{"formula": "Pca2_1 HfO2:(Gd,Si) with 6.25% Gd and 3.12% Si on the cation sublattice and 1.56% charge-compensating V_O on the O sublattice", "case": "zero external stress, one Hf29Gd2SiO63 SQS supercell, one domain, index 1 for the long axis and 3 for the polar axis, pointing along P relative to fluorite", "xc": "PBEsol", "remark": "not checked against measurements", "elastic modulus C44 [GPa]": 73, "elastic modulus C55 [GPa]": 70, "elastic modulus C66 [GPa]": 109}
{"formula": "La,Cl-codoped polar orthorhombic ZrO2 (Pca2₁) with La on 3.12% of cation sites and Cl on 1.56% of anion sites", "case": "zero external stress, one Zr31LaO63Cl SQS supercell, one domain, index 1 for the long axis and 3 for the polar axis, pointing along P relative to fluorite", "xc": "LDA", "remark": "not checked against measurements", "elastic modulus C44 [GPa]": 84, "elastic modulus C55 [GPa]": 88, "elastic modulus C66 [GPa]": 121}
{"formula": "ZrO2 in the polar orthorhombic Pca2_1 structure with Nb replacing 12.5% of the cations and 3.12% of the cation sites left empty for charge compensation", "case": "zero external stress, one Zr27Nb4O64 SQS supercell, one domain, index 1 for the long axis and 3 for the polar axis, pointing along P relative to fluorite", "xc": "r2SCAN", "remark": "not checked against measurements", "elastic modulus C44 [GPa]": 73, "elastic modulus C55 [GPa]": 71, "elastic modulus C66 [GPa]": 108}
{"formula": "polar orthorhombic ZrO2 (space group 29) with a cation-site Ti fraction of 6.25%", "case": "(111) thin film under -3% epitaxial strain, equal biaxial, one Zr30Ti2O64 SQS supercell, single-domain, Cartesian 1 along the longest lattice vector of the polar cell, 3 along +P with fluorite as the zero of polarization", "xc": "r2SCAN+rVV10", "remark": "not checked against measurements", "elastic modulus C44 [GPa]": 89, "elastic modulus C55 [GPa]": 101, "elastic modulus C66 [GPa]": 138}
{"formula": "polar orthorhombic (Pca21) Hf0.5Zr0.5O2 with Cr on 6.25% of the cation sites and compensating vacancies on 1.56% of the O sites", "case": "stress-free, one quasi-random Hf15Zr15Cr2O63 cell, single domain, axis 1 the long one and 3 along the polarization as counted from fluorite", "xc": "PBEsol", "remark": "not checked against measurements", "elastic modulus C44 [GPa]": 81, "elastic modulus C55 [GPa]": 73, "elastic modulus C66 [GPa]": 117}
{"formula": "polar o-phase (Pca21) Hf0.5Zr0.5O2 containing uncompensated O vacancies at a site concentration of 1.56%", "case": "(001) thin film under 0% epitaxial strain, equal biaxial, one Hf16Zr16O63 SQS supercell, single-domain, Cartesian 1 along the longest lattice vector of the polar cell, 3 along +P with fluorite as the zero of polarization", "xc": "PBEsol", "remark": "not checked against measurements", "elastic modulus C44 [GPa]": 86, "elastic modulus C55 [GPa]": 89, "elastic modulus C66 [GPa]": 127}
{"formula": "HfO2:Pr (Pca2₁, 6.25% cation-site substitution, 1.56% of O sites vacant for charge balance)", "case": "zero external stress, one Hf30Pr2O63 SQS supercell, one domain, index 1 for the long axis and 3 for the polar axis, pointing along P relative to fluorite", "xc": "LDA", "remark": "not checked against measurements", "elastic modulus C44 [GPa]": 90, "elastic modulus C55 [GPa]": 88, "elastic modulus C66 [GPa]": 124}
{"formula": "polar o-phase ZrO2 with Ce on 12.5% of cation sites, the dopants occupying neighbouring cation planes one after another, perpendicular to the Pca2_1 c axis", "case": "stress-free Zr28Ce4O64 cell, monodomain, 1 = long axis, 3 = polarization direction with fluorite as the nonpolar reference", "xc": "PBEsol", "remark": "not checked against measurements", "elastic modulus C44 [GPa]": 76, "elastic modulus C55 [GPa]": 70, "elastic modulus C66 [GPa]": 105}
{"formula": "ZrO2:Sc (Pca2₁, 6.25% cation-site substitution, 1.56% of O sites vacant for charge balance)", "case": "(111) thin film under 0% epitaxial strain, equal biaxial, one Zr30Sc2O63 SQS supercell, single-domain, Cartesian 1 along the longest lattice vector of the polar cell, 3 along +P with fluorite as the zero of polarization", "xc": "LDA", "remark": "not checked against measurements", "elastic modulus C44 [GPa]": 79, "elastic modulus C55 [GPa]": 85, "elastic modulus C66 [GPa]": 118}
{"formula": "polar orthorhombic (Pca21) HfO2 with Al on 6.25% of the cation sites and Ta on 6.25% of the cation sites", "case": "(001) film at -2% biaxial strain, one quasi-random Hf28Al2Ta2O64 cell, single domain, axis 1 the long one and 3 along the polarization as counted from fluorite", "xc": "r2SCAN", "remark": "not checked against measurements", "elastic modulus C44 [GPa]": 98, "elastic modulus C55 [GPa]": 97, "elastic modulus C66 [GPa]": 136}
{"formula": "HfO2:Sr (Pca2₁, 3.12% cation-site substitution, 1.56% of O sites vacant for charge balance)", "case": "(001) thin film under -1% epitaxial strain, equal biaxial, one Hf31SrO63 SQS supercell, single-domain, Cartesian 1 along the longest lattice vector of the polar cell, 3 along +P with fluorite as the zero of polarization", "xc": "PBEsol", "remark": "not checked against measurements", "elastic modulus C44 [GPa]": 89, "elastic modulus C55 [GPa]": 90, "elastic modulus C66 [GPa]": 127}
{"formula": "polar orthorhombic Hf0.5Zr0.5O2 (space group 29) with a cation-site Sn fraction of 6.25%", "case": "(001) thin film under -2% epitaxial strain, equal biaxial, one Hf15Zr15Sn2O64 SQS supercell, single-domain, Cartesian 1 along the longest lattice vector of the polar cell, 3 along +P with fluorite as the zero of polarization", "xc": "LDA", "remark": "not checked against measurements", "elastic modulus C44 [GPa]": 95, "elastic modulus C55 [GPa]": 104, "elastic modulus C66 [GPa]": 152}
{"formula": "polar orthorhombic (Pca21) Hf0.5Zr0.5O2 with Ca on 6.25% of the cation sites and Nb on 12.5% of the cation sites", "case": "stress-free, one quasi-random Hf13Zr13Nb4Ca2O64 cell, single domain, axis 1 the long one and 3 along the polarization as counted from fluorite", "xc": "HSE06", "remark": "not checked against measurements", "elastic modulus C44 [GPa]": 83, "elastic modulus C55 [GPa]": 72, "elastic modulus C66 [GPa]": 115}
{"formula": "polar orthorhombic ZrO2 (space group 29) with a cation-site Sn fraction of 18.8%", "case": "zero external stress, one Zr26Sn6O64 SQS supercell, one domain, index 1 for the long axis and 3 for the polar axis, pointing along P relative to fluorite", "xc": "HSE06", "remark": "not checked against measurements", "elastic modulus C44 [GPa]": 86, "elastic modulus C55 [GPa]": 38, "elastic modulus C66 [GPa]": 98}
{"formula": "Pca2₁ ZrO2 with Sc on 3.12% and Ta on 3.12% of the cation sites", "case": "zero external stress, one Zr30ScTaO64 SQS supercell, one domain, index 1 for the long axis and 3 for the polar axis, pointing along P relative to fluorite", "xc": "PBEsol", "remark": "not checked against measurements", "elastic modulus C44 [GPa]": 81, "elastic modulus C55 [GPa]": 84, "elastic modulus C66 [GPa]": 120}
{"formula": "o-Hf0.5Zr0.5O2 (Pca2₁, polar)", "case": "(011) thin film under -2% epitaxial strain, equal biaxial, one Hf16Zr16O64 SQS supercell, single-domain, Cartesian 1 along the longest lattice vector of the polar cell, 3 along +P with fluorite as the zero of polarization", "xc": "PBEsol", "remark": "not checked against measurements", "elastic modulus C44 [GPa]": 85, "elastic modulus C55 [GPa]": 97, "elastic modulus C66 [GPa]": 138}